a free-standing slab model of the anatase (I41/amd) TiO2 (001) surface containing 6 cation layers (2×2 cell, with 1 × (O replaced by 2 F) on each face per 57 Å² cell) was studied in one-shot HSE06 on r2SCAN+rVV10 orbitals and geometries (remark: not checked against measurements; these methods wrongly put other TiO2 phases below rutile), where its energy relative to the bulk rutile (P42/mnm) phase and free HF and H2O at 0 K equals 50.8 meV per cation and its E_rel of the parent bulk (ref. bulk rutile, P42/mnm) equals -90.5 meV per cation.